Computed values

[MS2] monoclinic Na₄RuIrO₆ in C2 (remark: doubtful: it includes the strain energy of another functional's geometry): mixing energy relative to Na₂IrO₃ and Na₂RuO₃ in the C2/m structure = -5.571 meV per atom